Simulation summary

## amorphous ternary oxide containing gallium and zinc in a mole ratio of 1 to 1, Ga atom (bonded to 4 O; 3.09 Å from the defect) at an O vacancy holding two H (charge +2; as one H on metal and a hydroxyl; the missing O was bonded to 2 Ga and 2 Zn; nearest metals Ga at 1.8 Å, Zn at 2.6 Å, Zn at 2.9 Å, Ga at 3.0 Å and Zn at 3.1 Å)
r²SCAN results
remark: not checked against measurements; a learned potential made the glass; without the cell's charged background, about 0.2 eV higher per unit of positive charge; with the core hole its sign may differ
Ga 1s XPS binding energy shift (initial-state approximation) referenced to the mean of all Ga sites in the defect-free film: 0.23 eV
initial-state ΔBE(Ga 1s) vs. the same atom without the defect: -0.08 eV

## low-density amorphous InGaZnO4 (5.24 g/cm³), Ga atom (bonded to 4 O; 3.88 Å from the defect) at an O vacancy holding one H (charge +1; as H on metal; the missing O was bonded to 2 In, 1 Ga and 1 Zn; nearest metals Ga at 1.8 Å, Zn at 2.0 Å, In at 2.5 Å, In at 3.1 Å and In at 3.7 Å)
r²SCAN results
remark: not checked against measurements; a learned potential made the glass; without the cell's charged background, about 0.2 eV higher per unit of positive charge; with the core hole its sign may differ
Ga 1s XPS binding energy shift (initial-state approximation) referenced to the mean of all Ga sites in the defect-free film: -0.32 eV
initial-state ΔBE(Ga 1s) vs. the same atom without the defect: -0.53 eV

## a-Ga2O3, Ga atom (bonded to 6 O; to 5 O without the defect; 3.21 Å from the defect) at interstitial H (charge -1; as a hydroxyl; nearest metals Ga at 2.2 Å, Ga at 2.7 Å, Ga at 3.0 Å, Ga at 3.2 Å and Ga at 3.3 Å)
r²SCAN results
remark: not checked against measurements; a learned potential made the glass; metals trap two of the electrons, and in HSE06 such forms are almost never as stable as charge +1; includes a lasting rearrangement of the glass; without the cell's charged background, about 0.2 eV higher per unit of positive charge; with the core hole its sign may differ
Ga 1s XPS binding energy shift (initial-state approximation) referenced to the mean of all Ga sites in the defect-free film: -0.54 eV
initial-state ΔBE(Ga 1s) vs. the same atom without the defect: -0.76 eV

## non-crystalline In–Ga–Zn oxide with [In]:[Ga]:[Zn] = 1:3:2, Ga atom (bonded to 4 O; 3.74 Å from the defect) (the lower in shift of 2 such) at an O vacancy (charge 0; the missing O was bonded to 3 Ga; nearest metals Ga at 1.4 Å, Ga at 1.7 Å, Ga at 2.1 Å, Ga at 3.5 Å and Ga at 3.5 Å)
r²SCAN results
remark: not checked against measurements; a learned potential made the glass; with the core hole its sign may differ
Ga 1s XPS binding energy shift (initial-state approximation) referenced to the mean of all Ga sites in the defect-free film: -0.61 eV
initial-state ΔBE(Ga 1s) vs. the same atom without the defect: -0.24 eV

## non-crystalline In–Ga–Zn oxide with [In]:[Ga]:[Zn] = 3:2:1, Ga atom (neighbours O at 1.81, 1.85 and 1.89 Å; H at 1.61 Å; nearest metal Ga at 3.19 Å; 1.61 Å from the defect) at an O vacancy holding two H (charge +2; as one H on metal and a hydroxyl; the missing O was bonded to 2 In, 1 Ga and 1 Zn; nearest metals Ga at 1.9 Å, Zn at 2.4 Å, In at 2.7 Å, In at 3.0 Å and In at 3.7 Å)
r²SCAN results
remark: not checked against measurements; a learned potential made the glass; without the cell's charged background, about 0.2 eV higher per unit of positive charge; with the core hole its sign may differ
Ga 1s XPS binding energy shift (initial-state approximation) referenced to the mean of all Ga sites in the defect-free film: 0.38 eV
initial-state ΔBE(Ga 1s) vs. the same atom without the defect: 0.45 eV

## non-crystalline In–Ga–Zn oxide with [In]:[Ga]:[Zn] = 10:1:1, Ga atom (bonded to 5 O; 3.67 Å from the defect) at interstitial H (charge -1; as H on metal; nearest metals Zn at 1.8 Å, In at 2.0 Å, In at 2.1 Å, Zn at 3.2 Å and In at 3.3 Å)
r²SCAN results
remark: not checked against measurements; a learned potential made the glass; usually not the lowest form at this charge; without the cell's charged background, about 0.2 eV higher per unit of positive charge; with the core hole its sign may differ
Ga 1s XPS binding energy shift (initial-state approximation) referenced to the mean of all Ga sites in the defect-free film: -0.01 eV
initial-state ΔBE(Ga 1s) vs. the same atom without the defect: -0.03 eV

## non-crystalline In–Ga–Zn oxide with [In]:[Ga]:[Zn] = 4:2:3, Ga atom (bonded to 4 O; 3.18 Å from the defect) at an O vacancy holding one H (charge +1; as H on metal; the missing O was bonded to 2 In and 1 Ga; nearest metals Ga at 1.6 Å, In at 2.1 Å, In at 2.9 Å, In at 3.1 Å and Ga at 3.2 Å)
r²SCAN results
remark: not checked against measurements; a learned potential made the glass; without the cell's charged background, about 0.2 eV higher per unit of positive charge; with the core hole its sign may differ
Ga 1s XPS binding energy shift (initial-state approximation) referenced to the mean of all Ga sites in the defect-free film: -0.18 eV
initial-state ΔBE(Ga 1s) vs. the same atom without the defect: -0.06 eV

## amorphous ternary oxide containing gallium and zinc in a mole ratio of 5 to 1, Ga atom (neighbours O at 1.75, 1.78 and 1.82 Å; nearest metal Ga at 3.01 Å; 2.43 Å from the defect) at an O vacancy (charge +2; the missing O was bonded to 2 Ga and 2 Zn; nearest metals Ga at 2.2 Å, Ga at 2.4 Å, Zn at 2.5 Å, Zn at 2.7 Å and Ga at 3.0 Å)
r²SCAN results
remark: not checked against measurements; a learned potential made the glass; includes a lasting rearrangement of the glass; without the cell's charged background, about 0.2 eV higher per unit of positive charge; with the core hole its sign may differ
Ga 1s XPS binding energy shift (initial-state approximation) referenced to the mean of all Ga sites in the defect-free film: 1.27 eV
initial-state ΔBE(Ga 1s) vs. the same atom without the defect: 0.97 eV